First-principles data

Ba$_{2}$SrFe$_{3}$O$_{9}$ (No. 164), +1.5% [11$\bar{2}$0]/[1$\bar{1}$00] shear strain
functional: r2SCAN+rVV10
net magnetization: 0.80 μ_B/atom

Cd4HgS4Te (Cm), +0.8% biaxial strain in the (001) plane
functional: DFT-HSE06
lattice parameter a: 14.24 Å
unit-cell parameter b: 4.304 Å
unit-cell parameter c: 10.41 Å
density: 5.472 g/cm3
nearest-neighbor distance averaged over all atoms: 2.587 Å
shortest bond length from S to its first coordination sphere: 2.554 Å